{"formula": "(2×1)-reconstructed Ge(100) with OH/H-capped dimers (one of each per dimer, every OH on the same side of the row) after OH→F exchange of 0.8 per nm²", "case": "reaction OH(surface) + 1/2 F2(g) → F(surface) + 1/2 O2(g) + 1/2 H2(g), in-plane supercell area: 1.28 nm2", "xc": "HSE06//r2SCAN+rVV10", "remark": "r2SCAN+rVV10 missed its lab check on metals", "coverage-averaged reaction energy, 0 → this coverage [eV]": -0.58}
{"formula": "F/Rh(111) with 8.0 F atoms nm⁻² adsorbed on the originally clean surface", "case": "reaction HF(g) → F(surface) + 1/2 H2(g), in-plane supercell area: 0.75 nm2", "xc": "RPBE//r2SCAN+rVV10", "remark": "r2SCAN+rVV10 missed its lab check; r2SCAN+rVV10's magnetism here may be an artefact", "coverage-averaged reaction energy, 0 → this coverage [eV]": 0.59}
{"formula": "initially bare 4H-SiC(11-20), after adsorbing 3.7 S per nm²", "case": "reaction H2S(g) → S(surface) + H2(g), 1.07 nm² cell", "xc": "rev-vdW-DF2//r2SCAN+rVV10", "remark": "r2SCAN+rVV10 missed its lab check on metals", "coverage-averaged reaction energy, 0 → this coverage [eV]": -1.64}
{"formula": "bare GaAs(110) following oxygen adsorption, 4.4 × 10¹⁴ cm⁻² O added", "case": "reaction H2O(g) → O(surface) + H2(g), in-plane supercell area: 1.35 nm2", "xc": "RPA@PBEsol//r2SCAN+rVV10", "remark": "r2SCAN+rVV10 missed its lab check on metals; a rebuilt layer, which a real surface needn't reach", "coverage-averaged reaction energy, 0 → this coverage [eV]": -0.08}
{"formula": "bare GaN(10-10) following hydrogen adsorption, 6.1 × 10¹⁴ cm⁻² H added", "case": "reaction 1/2 H2(g) → H(surface), in-plane supercell area: 0.99 nm2", "xc": "RPA@PBEsol//r2SCAN+rVV10", "remark": "not checked against measurements", "coverage-averaged reaction energy, 0 → this coverage [eV]": -0.89}
{"formula": "initially bare rutile SnO2(110), after replacing 1.6 O per nm² by S", "case": "reaction O(surface) + H2S(g) → S(surface) + H2O(g), in-plane supercell area: 1.29 nm2", "xc": "(RPA+rSE)@PBEsol//r2SCAN+rVV10", "remark": "not checked against measurements; sensitive to the slab's thickness", "coverage-averaged reaction energy, 0 → this coverage [eV]": -0.39}
{"formula": "Cl adsorbed on clean diamond C(100)-2×1 with unbuckled dimers, 4.0 atoms/nm²", "case": "reaction Cl(g) → Cl(surface), in-plane supercell area: 1.01 nm2", "xc": "HSE06//r2SCAN+rVV10", "remark": "r2SCAN+rVV10 missed its lab check on metals; r2SCAN+rVV10's magnetism here may be an artefact", "coverage-averaged reaction energy, 0 → this coverage [eV]": -3.36}
{"formula": "HBr-adsorbed rutile GeO₂(110) (surface density 2.8 HBr nm⁻², no preadsorbed species)", "case": "reaction HBr(g) → HBr(surface, split or whole), in-plane supercell area: 1.07 nm2", "xc": "HSE06//r2SCAN+rVV10", "remark": "not checked against measurements; sensitive to the slab's thickness", "coverage-averaged reaction energy, 0 → this coverage [eV]": -1.51, "incremental reaction energy, averaged from 1.9 per nm² up to this coverage [eV]": -1.41}